Computed values

compound & symmetry & functional & net magnetic moment [μB per atom] \\
\hline
Th4Pt2Cd3 & Cmmm & DFT (PBEsol) & 0.00 \\